DFT results

crystal; symmetry; case; method; remark; result; lab value
Tl3ICl2; P4/mmm; -; r2SCAN+rVV10; -; net magnetization 0.00 μB per atom; -
diaspore (AlO(OH)); -; -; r2SCAN+rVV10; -; ΔHf -2.55 eV atom⁻¹; formation enthalpy -238.6 kcal/mol (diaspore)
Pt/Pd(111) under −1% strain; -; -; VASP (RPBE); -; "lowest exchange energy Eex with the second layer 0.02 eV; height of OH above the scaling line 0.31 eV; oxygen reduction overpotential 0.550 V; dissolution potential U_diss 1.18 V"; -
CoTaS4; P2_1/m, #11; neutral sulfur-site vacancy; r2SCAN+rVV10; -; M_tot(with vacancy) − M_tot(pristine) 0.00 Bohr magnetons; -
NaBaP7; P21/m; interstitial H; r2SCAN+rVV10, against HSE06's band edges; -; "defect donor level below the conduction band edge 1.45 eV; interstitial hydrogen acceptor energy EA − EV 1.25 eV; ionisation energy of the defect's deepest level with respect to the closer band edge 1.08 eV"; -
Cu2-capped Co3 on Ir; -; -; PBEsol; -; elastic strain energy stored in the magnetic film and capping layer 2.31 J m-2; -
NaLi4Cl5; R-3m; -; r2SCAN; -; ΔHf -2.07 eV atom⁻¹; -
ZrNF; P2_1/c, #14; -; HSE06; -; computed band-gap energy 3.29 eV; -
Si: the Si(001) surface with 1 C, 1 O and 2 H added, and 1 Si removed, structure c5f004; -; -; our DFT code (PBEsol); -; energy relative to the starting structure 0.13 eV; -
Ga4Zr3Sn4O20; C2/m, #12; -; r2SCAN; -; net magnetization 0.00 μB per atom; -
LaGaSi; I4_1md, #109; -; r2SCAN; -; atomic volume 22.5 Å³/atom; -
Pb3Te4; R-3m, #166; -; r2SCAN+rVV10; -; net magnetization 0.00 μB per atom; -
Al2O3: α-Al2O3 with 1 Mg and 2 H added, and 1 Al removed, in charge state +1, structure 8a6fd6; -; -; our DFT code (PBEsol); -; energy relative to the starting structure -0.54 eV; -
GeIrS; Pca2_1, #29; -; r2SCAN+rVV10; -; atomic volume 16.4 Å³/atom; -
BaPt2Al2; P4/nmm, #129; -; r2SCAN; -; computed band-gap energy 0.00 eV; -
LaCoGaGe2; I4mm, #107; -; r2SCAN; -; atomic volume 18.5 Å³/atom; -
Li2MgGeSe4; Pmn21; -; HSE06; -; computed band-gap energy 2.85 eV; -
AcPdGe2; Immm, #71; -; r2SCAN; -; atomic volume 22.3 Å³/atom; -
TiNF; R-3m, #166; -; r2SCAN+D4; -; computed band-gap energy 1.24 eV; -
alpha-CeIr2Si2; -; -; r2SCAN; -; "maximum local magnetic moment 0.78 Bohr magnetons; saturation magnetization 0.00 T; magnitude of the spin polarization at the Fermi level 0.0 %; min(E_non-FM) − EFM -8 meV per magnetic atom"; -
Ba2MgC6O6N6; R-3, #148; -; r2SCAN; -; net magnetization 0.00 μB per atom; -
Co2VAl; Fm-3m, #225; -; r2SCAN; -; lowest formation energy of an AB + BA antisite defect pair 1.02 eV; -
0.6 µm AlAs film with a doping density of 2 × 10^15 cm^-3; -; -; PBE phonon scattering with HSE06-matched bands in an energy-diffusion equation; -; electron drift velocity at breakdown 0.663 10⁷ cm/s; -
NpSiTe; P2_1/m, #11; -; r2SCAN; -; "crystallographic density Dx 8.45 g/cm3; energy above the lowest-energy combination of other phases 207 meV atom⁻¹; cohesive energy of the solid 4.54 eV atom⁻¹; density of states at the Fermi level 0.40 per eV per atom"; -
TaSi2; I4/mmm, #139; (101)-oriented surface; r2SCAN; on (101), nearest to Si and Ta; r2SCAN dissociative adsorption energy of H2 (adjacent fragments) -0.98 eV; -
ZrNBr; Pmmn, #59; -; HSE06+D3; -; net magnetization 0.00 μB per atom; -
Th3Sn; Pm-3n, #223; (211)-oriented surface; PBE; -; surface formation energy 0.87 J m-2; -
YTaC2; R-3m, #166; -; r2SCAN; -; "crystallographic density Dx 9.28 g/cm3; energy above the lowest-energy combination of other phases -13 meV atom⁻¹; cohesive energy of the solid 7.46 eV atom⁻¹; density of states at the Fermi level 0.14 per eV per atom"; -
Ge, doped with 10^19.91 cm⁻³ Ga, grown at 760 °C with 10^−1 bar of hydrogen, annealed at 300 °C; -; -; HSE (25% exact exchange in Si, 33% in Ge) defect energies with mass action; in holes, at the solubility limit; log10 of the maximum achievable doping in cm⁻³ 20.61; -
NaBaSrPt; P3m1; -; r2SCAN+rVV10; -; net magnetization 0.00 μB per atom; -
Pt/Pd(111) with an interlayer of Rh and +2% strain on the slab; -; -; RPBE; -; "lowest exchange energy Eex with the second layer 0.20 eV; height of OH above the scaling line 0.18 eV"; -
gold on the arsenic-terminated, 3-atomic-plane-thick ZnSe film on (110)-oriented GaAs; -; -; our DFT code (PBE); -; "electron barrier height 1.57 eV; log10 of the gap-state density at midgap 12.95 per eV and cm²; W_sep 0.571 J m-2"; -